{"formula": "short-circuited metal-insulator-metal stack (metal: W(110), insulator: wurtzite Al0.67Sc0.33N(0001))", "case": "10 cation planes thick, ordered alloy with zigzag chains of the rarer cation, bcc W strained to fit the film, abrupt single-domain model, at the interface that the polarization points away from", "xc": "r²SCAN+rVV10", "remark": "not checked against measurements", "2D density of Sc(film)···W(electrode) close contacts [per nm²]": 15.7, "min. contact length (film Sc to electrode W) [angstrom]": 2.70, "interatomic distance averaged over Sc(film)···W(electrode) contacts [angstrom]": 3.31}